[r2SCAN+D3(BJ)] BiSbSe2S [R3m] (remark: doubtful: it includes the strain energy of another functional's geometry): formation energy per atom = -0.34 eV atom⁻¹
[DFT (PBEsol)] SnGe2Bi3Sb3Se12, sheet: formation energy per atom = -0.27 eV atom⁻¹
[SevenNet-0 (machine-learned potential)] TaNb3CN3 [Pmm2]: formation energy per atom = -0.78 eV atom⁻¹
[WC] Ca2F3Cl [#160] (remark: doubtful: it includes the strain energy of another functional's geometry): formation energy per atom = -3.70 eV atom⁻¹
[SevenNet-0 (machine-learned potential)] ScBiO2Se [#63]: formation energy per atom = -1.96 eV atom⁻¹
[PET-OMat-S (machine-learned potential)] ordered Sn0.25Ge0.125Si0.625 [#38]: formation energy per atom = 0.10 eV atom⁻¹
[MACE-MPA-0+D3(BJ) (machine-learned potential)] ZrSn2GeSi2N8 [#6]: formation energy per atom = -0.56 eV atom⁻¹
[SevenNet-0 (machine-learned potential)] ScZnInO4 [#160]: formation energy per atom = -2.22 eV atom⁻¹
[DFT-LDA] BiSbSe3 [#160] (remark: doubtful: it includes the strain energy of another functional's geometry): formation energy per atom = -0.30 eV atom⁻¹
[DFT-LDA] yttrium hexaboride [#221]: formation energy per atom = -0.41 eV atom⁻¹
[r2SCAN meta-GGA] SnBiSbTe4 [#3]: formation energy per atom = -0.13 eV atom⁻¹
[PET-OMat-S (machine-learned potential)] SrCu2Sb2 [#129]: formation energy per atom = -0.43 eV atom⁻¹
[PW91] In2ScAlO6 [#8]: formation energy per atom = -2.33 eV atom⁻¹
[PBE+D3(BJ)] ordered PtS0.5Te0.5 [#160]: formation energy per atom = -0.28 eV atom⁻¹
[r2SCAN meta-GGA] ThMn2Ge2 [#139] (remark: doubtful: it includes the strain energy of another functional's geometry): formation energy per atom = -0.46 eV atom⁻¹
[MACE-MPA-0 (machine-learned potential)] ordered PtS0.4Se1.6 [#12] (remark: doubtful: it includes the strain energy of another functional's geometry): formation energy per atom = -0.33 eV atom⁻¹